DFT results

Within r²SCAN+U, triclinic Cu₂FeAlO₅ (space group P1̄, #2) is found to have a calculated smallest direct gap of 0.71 eV.

trigonal BaMoS₃ (space group P321, #150) was studied in r²SCAN, where its calculated smallest direct gap equals 0.33 eV.